- Mg3Pb3Cu4In4 (No. 12), C2/m configuration, 75% heteroatomic pairs: LDA DOS within ~0.4 eV of E_F 0.352 states/eV per atom
- CoPtNi3Al5 (I4mm), +3% biaxial strain in the (001) plane, other dimensions held: PBEsol DOS within ~0.4 eV of E_F 0.537 states/eV per atom, energy relative to the unstrained structure 23.16 meV per atom, mean biaxial stress (tension positive) 9.574 GPa
- CeCuHf2N4 (No. 63), +2.4% (001) biaxial strain, out-of-plane dimension fixed: r2SCAN (remark: doubtful: the cell isn't fully relaxed) DOS within ~0.4 eV of E_F 0.375 states/eV per atom, spin polarization near E_F 78.19 %, maximum local spin moment 0.710 μB, energy relative to the unstrained structure 22.95 meV per atom, mean biaxial stress (tension positive) 10.99 GPa
- V3Cr4 (No. 148), under uniaxial strain of +0.5% in the [0001] direction: PBEsol DOS within ~0.4 eV of E_F 0.858 states/eV per atom, energy relative to the unstrained structure 0.140 meV per atom, applied uniaxial stress (σ > 0 for tension) 0.772 GPa
- ZrNbSe3Te (No. 6): rVV10 DOS within ~0.4 eV of E_F 0.547 states/eV per atom
- Pd8HgGe2 (No. 12): PBEsol DOS within ~0.4 eV of E_F 0.421 states/eV per atom
- Sc2In4Te3S5 (No. 6), [100]–[010] shear strain: +2.25%: vdW-DF2 DOS within ~0.4 eV of E_F 0.325 states/eV per atom
- Bi2SbS4 (No. 74): MS-PBEl DOS within ~0.4 eV of E_F 0.325 states/eV per atom
- MnGe4 (No. 69): r2SCAN DOS within ~0.4 eV of E_F 0.414 states/eV per atom, maximum local spin moment 2.754 μB
- Nb2TiVO8 (Cmmm): r2SCAN DOS within ~0.4 eV of E_F 0.348 states/eV per atom, spin polarization near E_F 63.64 %, maximum local spin moment 1.834 μB
- IrCo6Ni5 (Cmmm): r2SCAN+rVV10 DOS within ~0.4 eV of E_F 0.854 states/eV per atom, spin polarization near E_F -61.67 %, maximum local spin moment 2.016 μB
- FeCo3Ni12 (P4/mmm): PBEsol DOS within ~0.4 eV of E_F 1.279 states/eV per atom, spin polarization near E_F -70.47 %, maximum local spin moment 2.785 μB